When Ba on Hf's site next to Ti on Hf's site in monoclinic HfO2 (space group P21/c) (charge -3, spin 1/2, about C1 symmetry, nucleus: Hf with 7 O at 2.03 to 2.26 Å, 3.34 Å from the atom with the most spin) is calculated with DD-PBE0 on HSE06 geometries (remark: hardly checked against measurements for such a metal; the isotropic part lacks core polarization), the ¹⁷⁷Hf Fermi contact hyperfine interaction is 7.61 MHz and the axial part (A∥ − A<sub>iso</sub>)/2 of the ¹⁷⁷Hf hyperfine tensor is 0.31 MHz.